With GGA-PBEsol, we obtain for the (010) surface of PtPdSi2 (Pmc21) (12.2 Å film) (remark: doubtful: it includes the strain energy of another functional's geometry) a surface energy of 2.25 J/m².
Calculations on the (11-20) HfTiN2 surface (No. 187) (7.6 Å slab) with GGA-PBE yield a surface energy of 2.55 J/m².
With PBE+rVV10L, we obtain for the (010) Nb2AsP surface (No. 44) (6.9 Å slab) (remark: doubtful: it includes the strain energy of another functional's geometry) a surface energy of 2.63 J/m².
Calculations on the (100) ZrPtSi2 surface (No. 31) (8.1 Å slab) with GGA-PBE (remark: doubtful: it includes the strain energy of another functional's geometry) yield a surface energy of 1.10 J/m².